Simulation summary

r²SCAN predicts that a Pb$_{C}$ center in 3C-silicon carbide [F$\bar{4}$3m] (neutral) has a displacement of Pb from the lattice site of 0.00 Å.

r²SCAN gives a Pb$_{Ge}$ center in germanium (Ge) (neutral) a displacement of Pb from the lattice site of 0.01 Å.